With WC, we obtain for a P substitutional on O (PO) in layered alpha-lithium aluminate (under -0.75% of biaxial strain in the (0001) plane ({111} on the underlying cubic axes), 1 in 14) a net spin moment of the cell of 1 μB and a largest spin moment on one atom of 0.261 μB. Calculations on a Li substitutional on Zn (LiZn) (3-fold site) in Zn$_{2}$SnGeO$_{6}$ in R3 (25% Li) with DFT-PBE yield a net spin moment of the cell of 0.999 μB and a largest spin moment on one atom of 0.070 μB. With DFT-PBE, we obtain for a Sn substitutional on Sb (SnSb) in InGaPSb in Pmm2 (1 in 8) (remark: doubtful) a net spin moment of the cell of 0.236 μB and a largest spin moment on one atom of 0.032 μB. With DFT-HSE06, we obtain for a N substitutional on O (NO) (site 1 of 4) in ordered Mg$_{0.25}$Zn$_{0.75}$O in P3m1 (1 in 16) (remark: doubtful) a net spin moment of the cell of 1 μB.